Computed values

Ni<sub>3</sub>Cu<sub>2</sub>Co<sub>2</sub> (P-1) by PBEsol -> density of electronic states g(E) within roughly 0.4 eV on either side of the Fermi level 1.113 states/eV per atom, spin polarisation in the vicinity of the Fermi level -63.91 %, maximum site-projected spin moment 1.671 Bohr magnetons
HgCdMg<sub>2</sub>Se<sub>4</sub> (I-42m), Bi atom occupying a Se lattice site, 1/16 substitution by r2SCAN+D3(BJ)-ATM (remark: doubtful) -> net spin magnetic moment per cell 0.333 Bohr magnetons, maximum site-projected spin moment 0.109 Bohr magnetons
VCsI<sub>3</sub> (P6<sub>3</sub>/mmc), (10-10) surface plane, 20.7 Å thick layer by mBEEF (remark: not the ground state; doubtful: it includes the strain energy of another functional's geometry) -> E<sub>surf</sub> 0.09 J/m2
Fe<sub>4</sub>TaHf (P-3m1), neutral antisite Ta on the Fe sublattice (site 3 of 3), calculated in a cell of 36 atoms by r2SCAN -> mean outward NN displacement Δr around the defect 0.055 Å, max. displacement of host atoms 0.089 Å
V2Pt9Ag (P4/mmm), neutral Pt vacancy (site 3 of 4), 24-atom cell, from the pure elements by r2SCAN -> formation energy E<sub>f</sub> 1.77 eV
ScAgF4 (P21/c), (110) surface, 9.7 Å film by PBEsol -> VBM depth below vacuum 6.57 eV
NiPdK<sub>2</sub>H<sub>6</sub> (P-3m1), (11-20) surface plane, 8.4 Å thick layer by PBEsol -> workfunction 2.63 eV
AlGa<sub>5</sub>InAs<sub>7</sub> (R3m), neutral As vacancy (site 7 of 7), 42-site supercell, all Δμ = 0 relative to the elemental phases by r2SCAN+D3(BJ)-ATM (remark: doubtful) -> formation energy E<sub>f</sub> 3.81 eV
GaIn<sub>5</sub>P<sub>4</sub>Sb<sub>2</sub> (Cm) by HSE06 -> calculated maximum gap around the Fermi energy 0.271 eV, calculated energy of the lowest unoccupied state relative to the highest occupied state 0.271 eV
Pd<sub>13</sub>Pt<sub>2</sub> (P-1) by HSE06 -> density of electronic states g(E) within roughly 0.4 eV on either side of the Fermi level 1.309 states/eV per atom
Pd<sub>2</sub>SrAs<sub>4</sub> (I4/mmm) by PBEsol -> cell volume per atom 22.7 Å³/atom
MoV (Pm-3m) by WC (remark: doubtful: it includes the strain energy of another functional's geometry) -> enthalpy of formation -0.12 eV per atom
CaNiGa2 (Cmcm), (110) surface, 7.4 Å film by r2SCAN -> workfunction 4.02 eV
NbVF6 (Fm-3m), Hf substituting for Nb, 1 in 4 by LDA (remark: not the ground state) -> density of electronic states g(E) within roughly 0.4 eV on either side of the Fermi level 0.600 states/eV per atom, spin polarisation in the vicinity of the Fermi level -17.05 %, net spin magnetic moment per cell 8.994 Bohr magnetons, maximum site-projected spin moment 2.301 Bohr magnetons
Ba2Pd4SbBi3 (C222), Pb substituting for Bi (4-fold site), 1 in 9 by r2SCAN+SOC (remark: doubtful: it includes the strain energy of another functional's geometry) -> substitution energy E<sub>sub</sub> 0.05 eV
SnGe9Si2 (P-4m2), neutral Sn vacancy, 48-atom cell by r2SCAN -> mean outward NN displacement Δr around the defect -0.500 Å, max. displacement of host atoms 0.514 Å